Simulation summary

a-InGaZnO (In:Ga:Zn = 3:2:1), O atom (bonded to 2 In and 1 Ga; 2.86 Å from the defect) at an O vacancy holding one H (charge +1; as H on metal; the missing O was bonded to 4 In; nearest metals In at 2.0 Å, In at 2.2 Å, In at 2.2 Å, In at 2.3 Å and Ga at 3.3 Å); r²SCAN (remark: not checked against measurements; a learned potential made the glass; without the cell's charged background, about 0.2 eV higher per unit of positive charge; with the core hole its sign may differ); initial-state O 1s core-level binding energy shift relative to the O average in the defect-free film -0.45 eV; defect-induced initial-state shift in the O 1s binding energy of the same atom 0.08 eV
amorphous ternary oxide containing gallium and zinc in a mole ratio of 1 to 1, O atom (bonded to 2 Ga and 1 Zn; 3.07 Å from the defect) at interstitial H (charge -1; as H on metal; nearest metals Zn at 1.6 Å, Ga at 1.8 Å, Zn at 2.4 Å, Ga at 3.0 Å and Zn at 3.1 Å); r²SCAN (remark: such values missed their lab check; a learned potential made the glass; usually not the lowest form at this charge); oxygen-17 quadrupolar coupling C_Q 5.38 MHz; electric field gradient asymmetry parameter 0.37
gaseous GeH3(NHMe), name: (methylamino)germane; binary-encounter-Bethe (BEB) theory on G0W0 levels//ωB97X-D3(BJ) (remark: this method missed its lab check); total electron-impact ionization cross section at the peak 10.4 Å²
bare Al(111), etch step CH3F(g) → CH3 (on 1 Al) + F (on 1 Al) (CH3F breaking its C-F bond), 1.10 nm² cell; RPBE//r²SCAN+rVV10 (remark: not checked against measurements); activation energy Ea, referenced to the adsorbed state 0.69 eV; ETS − E_separated reactants 0.77 eV; reverse barrier 2.29 eV; overall activation energy, taken as the largest climb from any state to a later one 0.77 eV
C on Si's site near the interface of SiO2 on the polar faces of 4H-SiC (model 3), 5.8 Å into the 4H-SiC from interface 1, the Si face, (0001), of 4H-SiC against SiO2, at a site bonded to 4 C, Fermi level at the VBM of 4H-SiC, against graphite and Si; HSE (remark: one site in one model; not checked against measurements); E_form(q = 0) 3.60 eV
the reaction Ni(tmeda)Cl2* → NiCl2* + tmeda* on Al/Ni-terminated NiAl(110) precovered with 6.1 Cl per nm², 1.64 nm² cell, tmeda: tetramethylethylenediamine; optB88-vdW//rev-vdW-DF2 (remark: the same calculation in rev-vdW-DF2 missed its lab check on clean surfaces' barriers; the barrier may be too high, as the path starts above the reactants' lowest state; the search may have missed a lower arrangement of the layer; the path may rise further; any barrier to entering the layer is left out; only an estimate, as no saddle converged); transition-state energy referenced to the vapor-phase reactant -1.32 eV
wurtzite ZnO:Sc with 8.33% cation-site substitution and 4.17% of cation sites vacant for charge compensation, fully relaxed, one Zn₄₂Sc₄O₄₈ SQS, uniform switching through the layered hexagonal (P6_3/mmc) structure; r²SCAN+rVV10 (remark: this method missed its lab check; real films switch at far lower fields); intrinsic coercive field from max. dE/dP along the path, forward switching 9.7 MV/cm; intrinsic coercive field from the maximum slope of the switching path, backward 9.9 MV/cm
SiGe (F-43m) with a substitutional zinc concentration of 1.5×10²¹ cm⁻³ (6.25% of the silicon sublattice), ordered alloy, neutral dopants in a periodic supercell, undoped r2SCAN lattice parameters, without SOC; LAK on r²SCAN geometries (remark: the same calculation in HSE06 missed its lab check; the band is ill-defined at some k-points; the mass is rough, as the band is strongly mixed); m*_opt (holes) 0.420 m0; intraband plasma frequency 3.10 eV
tetragonal SrTiO₃, Hᵢ–Na_Sr complex, charge 0, C1 but nearly Cs symmetry, local vibrational mode: the only one, mainly a stretch of O-H; r²SCAN (remark: the perfect host has unstable modes in r2SCAN); fractional contribution of the defect's hydrogen atom to the kinetic energy of the mode 0.94; fraction of the mode's kinetic energy on one O atom 0.96 Å from the defect H atom 0.06; polar angle θ of the displacement relative to c (defect H) 74 degrees
perovskite cell of 8 SrTiO₃ units with co-substitution of 4 Sr by Nd and 4 Ti by Al, single special quasi-random cell, stress-free bulk, Cc, pseudocubic a ≤ b ≤ c, single domain, 0 K, fixed strain; GGA-PBEsol (remark: the same calculation in r2SCAN+rVV10 missed its lab check; omits the quantum motion that keeps real SrTiO3 non-polar); average total (electronic + ionic) dielectric constant 45.5; static dielectric constant ε0 in the a direction 45.7; zero-frequency dielectric constant for E ∥ b 45.5; c-axis static κ 45.5
gas-phase reaction Fe(iPr-amd)2 + NH3 → Fe(NH2)(iPr-amd) + HiPr-amd, iPr-amd: N,N'-diisopropylacetamidinato; transition-state theory on ωB97M-V//PBE0-D3(BJ) (remark: not checked against measurements; the saddle lies below the separated products; the reactants first form a complex; the barrier from the reactants' complex may be much higher); log10 of the pseudo-first-order rate constant in s⁻¹ at 100 Pa of co-reactant and 200 °C 1.2; log10 of the pseudo-first-order rate constant in s⁻¹ at 100 Pa of co-reactant and 300 °C 2.9; log10 of the pseudo-first-order rate constant in s⁻¹ at 100 Pa of co-reactant and 400 °C 2.8
Ta on W's site in amorphous W36Si14N50, mean over sites; PBEsol on r²SCAN geometries (remark: not checked against measurements; a learned potential made the glass; some hops don't start from their lowest state; sites were chosen for an easy hop of the host's atom); solute–vacancy binding energy for an adjacent W vacancy (positive = attraction) 0.21 eV; vacancy exchange barrier with a neighboring W vacancy 1.33 eV; difference in vacancy-mediated diffusion activation energy from W self-diffusion, taken as barrier difference less vacancy binding energy -0.37 eV
Ru (P6₃/mmc), ordered alloy formed by replacing 1 out of every 16 Ru atoms with S, neutral Ru15S cell of symmetry Pm, in tension along [0001], other stresses relaxed; r²SCAN (remark: the cell distorts with no load, and only one orientation of that was followed); ε_trans (⊥ load, ⊥ [21̄1̄0]) at ε_axial = +1% -0.3 %; ε_trans (⊥ load, ⊥ [21̄1̄0]) at ε_axial = +2.5% -0.7 %; ε_trans (⊥ load, ⊥ [21̄1̄0]) at ε_axial = +5% -1.3 %; ε_trans (⊥ load, ⊥ [21̄1̄0]) at ε_axial = +7.5% -1.8 %; ε_trans (⊥ load, ⊥ [21̄1̄0]) at ε_axial = +8.8% -2.1 %; ε_trans (⊥ load, ⊥ [21̄1̄0]) at ε_axial = +9.4% -2.2 %
a-InGaZnO (In:Ga:Zn = 1:1:2), O atom (bonded to 2 In and 2 Zn at 2.01 to 2.28 Å), defect-free, melt-quenched sample 8; r²SCAN (remark: such values missed their lab check; a learned potential made the glass); oxygen-17 quadrupolar coupling C_Q -4.42 MHz; electric field gradient asymmetry parameter 0.61
F-modified monoclinic HfO₂(001) carrying 7.6 bridging F per nm², after each of 1.9 O per nm² was replaced by 2 F, removal of one surface atom as HfF4(g), surface area of 1.05 nm² per cell; RPBE//r²SCAN+rVV10 (remark: not checked against measurements; a rebuilt layer, which a real surface needn't reach; an upper bound; the starting surface has a lower form); E_rem, lowest value among the sites found, any ligands sourced from the surface 2.28 eV
gaseous CMe, name: methylcarbon; G0W0@ωB97X-D3(BJ)//ωB97X-D3(BJ) (remark: not checked against measurements); IE of occupied level 1, numbered from the top with degenerate levels merged 8.9 eV; IE of occupied level 2, numbered from the top with degenerate levels merged 10.7 eV; IE of occupied level 3, numbered from the top with degenerate levels merged 11.5 eV; IE of occupied level 4, numbered from the top with degenerate levels merged 15.5 eV; IE of occupied level 5, numbered from the top with degenerate levels merged 16.1 eV; IE of occupied level 6, numbered from the top with degenerate levels merged 18.0 eV